Computed values

| Formula | System | Theory | Remark | Base-10 logarithm of the per-site reverse rate constant in s⁻¹ at 300 °C and unit coverages |
|---|---|---|---|---|
| the reaction W(CO)5* → W(CO)4* + CO* on W(110) | - | harmonic transition-state theory on RPBE//rev-vdW-DF2 | a ligand is bound by another atom than usual; the barrier may be too low, as DFT didn't follow the whole path | 9.9 |
| cleavage of adsorbed SiH4 to adsorbed SiH3 plus adsorbed H on Ru/Si-terminated CsCl-type RuSi(110) precovered to 16.5 Ru per nm² | 0.97 nm² cell | harmonic transition-state theory on rev-vdW-DF2 | this method missed its lab check on clean surfaces' barriers; the program warned about an electronic state; no saddle, as the path falls straight to the products; may be too fast, as any rise to the separated fragments isn't counted; a reactant or product has no intact minimum; further bonds break past the saddle | 11.5 |
| surface reaction Al(CH3)2Cl(ads) + RuF5(ads) → Al(CH3)2ClF(ads) + RuF4(ads) on Al/Ru-terminated RuAl(110) | - | harmonic transition-state theory on RPBE//rev-vdW-DF2 | an adsorbate has partly split; the path may rise further; only an estimate, as no saddle converged; further bonds break past the saddle | 2.4 |
| I transfer to the surface (SiH2I2* → SiH2I* + I*) on the Si-terminated CoSi2(111) slab with a preadsorbed Cl layer of 9.0 atoms nm⁻² | 1.12 nm² cell | harmonic transition-state theory on optB88-vdW//rev-vdW-DF2 | the same calculation in rev-vdW-DF2 missed its lab check on clean surfaces' barriers; the surface itself rearranges; the layer rearranges into a higher form than its reference, and a lower one may exist; may include a further rebuilding of the surface; only an estimate, as no saddle converged | 4.0 |